Task: estimate the TASK result for interstitial O near the a-HfO2/a-Al2O3 interface (0.9 Å inside a-Al2O3 from interface 2, coordinated by 2 O (q = +2) or by 2 Al and 2 Hf (q = -2)) (remark: one site in one model; a metastable level in HSE06; the glass itself may hold the carrier; includes a wider rearrangement of the stack; the defect moves or rebonds away from this site; not converged with the cell's size; the same calculation in HSE06 missed its lab check).
Answer: ε(0/-1) − E_VBM, a-HfO2 0.95 eV and ε(-1/-2) − E_VBM, a-HfO2 0.69 eV

Task: estimate the HSE06 result for a V_O–2H complex near the a-HfO2/a-SiO2 interface in model 2 (depth in a-HfO2 = 0.3 Å, relative to interface 1) (remark: one site in one model; a metastable level; this method missed its lab check).
Answer: ε(+1/0) − E_VBM, a-HfO2 1.77 eV